DFT results

Formula & Space group & Method & Width of the clear window above the lowest plasmon [eV] & Width of the hyperbolic range of photon energy [eV] & Chroma C* & Lightness L* & Redness a* & Yellowness b* \\
\hline
tetragonal CuZnS₂ & #122 & r²SCAN & 0.17 & 0.00 & 29 & 30 & 28 & -6 \\
Na2TlW2Mo2O12 & Pmma & r²SCAN & 1.16 & 0.00 & 39 & 37 & 39 & 0.0 \\
La9Cu4Pd5O18 & P4/mmm & r²SCAN & 0.00 & 0.56 & 9 & 50 & -5 & -7 \\
MgPdSn & F-43m & r²SCAN & 0.00 & 0.00 & 58 & 93 & -14 & 56 \\
cubic Cs₂BaSb & #216 & r²SCAN & 0.00 & 0.00 & 15 & 61 & -5 & -14 \\
Sr2LaY2Se4I2 & P-3m1 & r²SCAN+rVV10 & 0.00 & 0.59 & 16 & 38 & 13 & 10 \\
tetragonal MgScZr₂N₄ & #119 & r²SCAN & 0.86 & 0.07 & 26 & 41 & -1 & -26 \\
trigonal Au₁₀Ga₂Al₃₃N₃₅ & #156 & r²SCAN & 0.00 & 0.52 & 10 & 36 & -2 & -10 \\
tetragonal Cu₂SCl & #115 & r²SCAN & 0.09 & 0.40 & 7 & 45 & -7 & 2 \\
Hf3ON3 & Pm-3m & r²SCAN & 0.00 & 0.00 & 25 & 39 & 14 & -21 \\
orthorhombic Sr₂Hg₄Nb₃O₁₀ & #65 & r²SCAN+rVV10 & 0.00 & 0.31 & 21 & 67 & -8 & 20 \\
trigonal Rb₃C₆F₂ & #164 & r²SCAN & 1.28 & 1.15 & 85 & 64 & 19 & 83 \\
rhombohedral K₁₂MoO₆ & #148 & r²SCAN & 1.38 & 0.00 & 72 & 58 & 12 & 71 \\
Rb12Ag3O5 & P321 & r²SCAN+rVV10 & 0.78 & 0.40 & 25 & 27 & 17 & -18 \\
rhombohedral Ba₄O₃ & #166 & r²SCAN & 1.81 & 0.19 & 20 & 36 & 19 & -5 \\
rhombohedral Cu₃ZnS₈ & #148 & r²SCAN & 0.00 & 0.00 & 21 & 48 & -9 & -19 \\